First-principles data

According to HSE06 on r²SCAN+rVV10 geometries, a vacuum-separated Hf0.5Zr0.5O2 (010) slab containing 2 cation planes and constructed from the antipolar orthorhombic structure (space group Pbca) (orientation given in the axes of a 10.0 × 5.2 × 5.1 Å cell, Hf planes alternating with Zr planes, both faces clean) (remark: not checked against measurements; the film left that phase as it relaxed, and what it became depends on the search) has a slab energy in excess of the bulk crystal divided by the total area of both surfaces of 1.204 J/m², a total energy relative to the bulk m-phase (P21/c) of 1009.0 meV per cation and an abs. face-to-face vacuum-level offset of 0.04 eV.
According to PBEsol on r²SCAN+rVV10 geometries, polar o-HfO2 (011) (bulk Pmn2_1, free-standing slab, 3 cation layers) (indexed using lattice constants 3.4 × 5.1 × 3.8 Å, uncoated, each face named for its polarity prior to relaxation) (remark: not checked against measurements; the film left that phase as it relaxed, and what it became depends on the search) has a slab energy in excess of the bulk crystal divided by the total area of both surfaces of 1.006 J/m², a total energy relative to the bulk m-phase (P21/c) of 569.7 meV per cation and a vacuum-level shift on going from the negatively to the positively polarised face of 0.00 eV.
According to r²SCAN+rVV10, a freestanding (101)-oriented nonpolar Pbcn ZrO2 thin film with a thickness of 3 cation layers (pristine surface, indexed using lattice parameters 5.0, 5.6 and 5.2 Å) (remark: not checked against measurements; the Pbcn crystal isn't quite a minimum; the film left that phase as it relaxed, and what it became depends on the search) has a slab energy in excess of the bulk crystal divided by the total area of both surfaces of 1.437 J/m², a total energy relative to the bulk m-phase (P21/c) of 1355.2 meV per cation and an abs. face-to-face vacuum-level offset of 0.06 eV.
At the r²SCAN+rVV10 level, a free-standing θ-Al2O3(001) slab (C2/m) with 2 cation layers (pristine surface, indexed using lattice parameters 11.8, 2.9 and 5.6 Å) (remark: not checked against measurements; the film left that phase as it relaxed, and what it became depends on the search) shows a slab energy in excess of the bulk crystal divided by the total area of both surfaces of 1.363 J/m², an energy relative to the bulk α (corundum, R-3c) phase of 804.1 meV per cation and an abs. face-to-face vacuum-level offset of 0.00 eV.